Computed values

With MS2, we obtain for InGa2NAsP in Cm (remark: doubtful: it includes the strain energy of another functional's geometry) an energy difference ΔE with respect to the Pm arrangement having 67% dissimilar-atom pairs of 5.406 meV per atom.